Simulation summary

HSE06 hybrid DFT gives orthorhombic PdPtZr2 (Cmmm) (remark: doubtful: it includes the strain energy of another functional's geometry) an E_f of -0.86 eV atom⁻¹.
RPA@r²SCAN predicts that trigonal Hf2N2S (P-3m1) has an E_f of -1.88 eV atom⁻¹.
optPBE-vdW predicts that rhombohedral SiSbSe3 (R-3) has an E_f of -0.34 eV atom⁻¹.
PET-OMat-S (machine-learned potential) gives trigonal Au2MgSrSi2 (P-3m1) an E_f of -0.49 eV atom⁻¹.
MACE-MPA-0 (machine-learned potential) gives tetragonal VNb3Sc4Si4 (I-42m) an E_f of -0.64 eV atom⁻¹.
PET-OMat-S (machine-learned potential) gives tetragonal GaZn2W (P4/mmm) an E_f of 0.19 eV atom⁻¹.
optB88-vdW predicts that TaNbGe2Si2 (C2/m) has an E_f of -0.14 eV atom⁻¹.
PET-OMat-S (machine-learned potential) predicts that Ag2ZnSiS4 (Pmn21) has an E_f of -0.50 eV atom⁻¹.